formula; space group; case; method; remark; result
SnAs; I4mm, #107; (100) slab, t_film = 9.9 Å; WC; -; DOS near EF (about ±0.2 eV) 0.581 states/eV per atom
V5MnFe4; P4/mmm; (110) surface, 4.0 Å film; PBEsol; -; "DOS near EF (about ±0.2 eV) 1.063 states/eV per atom; degree of spin polarisation around EF -2.14 %"
MgRh3In2; P-3m1, #164; (10-10) slab, t_film = 3.9 Å; r2SCAN+D3(BJ)-ATM; -; DOS near EF (about ±0.2 eV) 0.825 states/eV per atom
Sr2Ir; Fm-3m, #225; (110) slab, t_film = 10.1 Å; r2SCAN; -; DOS near EF (about ±0.2 eV) 0.953 states/eV per atom
NpAsTe; P4/nmm; -; HSE06; -; "DOS near EF (about ±0.2 eV) 0.568 states/eV per atom; degree of spin polarisation around EF 75.37 %; largest single-site spin moment (m_max) 3.299 Bohr magnetons"
Nb2WMo; Fm-3m, #225; (110) slab, t_film = 6.8 Å; r2SCAN; -; DOS near EF (about ±0.2 eV) 1.011 states/eV per atom
Hf4ZrC2N3; I4mm; (110) surface, 9.1 Å film; HSE06; -; DOS near EF (about ±0.2 eV) 0.163 states/eV per atom
Cs2NaScH6; -; (110) film, about 9 Å thick, with I for the outermost H; PBEsol; -; DOS near EF (about ±0.2 eV) 0.439 states/eV per atom
Mg6AuZn; I4/mmm, #139; -; OFR2; -; DOS near EF (about ±0.2 eV) 0.348 states/eV per atom
Ag4TeSe5; I4/m, #87; (110) slab, t_film = 6.2 Å; rMS-RPBEl; -; DOS near EF (about ±0.2 eV) 0.581 states/eV per atom
LaRhPdSbAs; P4/nmm, #129; (100) slab, t_film = 4.5 Å; TASK; -; DOS near EF (about ±0.2 eV) 0.427 states/eV per atom
TaNbGe4; C2/m, #12; (110) slab, t_film = 9.4 Å; TM; -; DOS near EF (about ±0.2 eV) 0.551 states/eV per atom
ZrNb2C2; Immm, #71; (100) slab, t_film = 8.1 Å; r2SCAN+SOC; -; DOS near EF (about ±0.2 eV) 0.560 states/eV per atom
CrAl3; P63/mmc, #194; (0001) slab, t_film = 4.5 Å; TM; -; "DOS near EF (about ±0.2 eV) 0.674 states/eV per atom; degree of spin polarisation around EF -31.05 %; largest single-site spin moment (m_max) 3.040 Bohr magnetons"
RuRh4Al5; P4/mmm; (101) surface, 8.7 Å film; r2SCAN; -; DOS near EF (about ±0.2 eV) 0.448 states/eV per atom
ScGe; Pnma, #62; (001) slab, t_film = 5.4 Å; WC; -; DOS near EF (about ±0.2 eV) 0.963 states/eV per atom
ScAuAg; -; (110) film, about 7 Å thick, with Pd for the outermost Ag; r2SCAN; doubtful; DOS near EF (about ±0.2 eV) 0.552 states/eV per atom
LaPdGe2Si; -; thin (100)-oriented layer, with a thickness of about 11 Å, orientation given in the ordered crystal's own axes; rev-vdW-DF2; -; DOS near EF (about ±0.2 eV) 0.402 states/eV per atom
Cs2WBr6; Fm-3m, #225; (111) slab, t_film = 12.2 Å; optB88-vdW; -; DOS near EF (about ±0.2 eV) 1.447 states/eV per atom
Y4SiAs2Se; I-4m2, #119; (100) slab, t_film = 11.5 Å; LDA; -; DOS near EF (about ±0.2 eV) 0.190 states/eV per atom
HfPtSi2; Pmn21, #31; (010) slab, t_film = 11.4 Å; r2SCAN+rVV10; doubtful; DOS near EF (about ±0.2 eV) 0.295 states/eV per atom
Ti5Ru4Zn; P4/mmm, #123; -; HISS; -; DOS near EF (about ±0.2 eV) 0.163 states/eV per atom
Mn3Fe; P63/mmc, #194; (10-11) slab, t_film = 11.5 Å; HSE06; -; DOS near EF (about ±0.2 eV) 0.787 states/eV per atom
Y3RhPd2Sn3; P-62m; (10-10) surface, 19.5 Å film; r2SCAN+SOC; -; DOS near EF (about ±0.2 eV) 0.479 states/eV per atom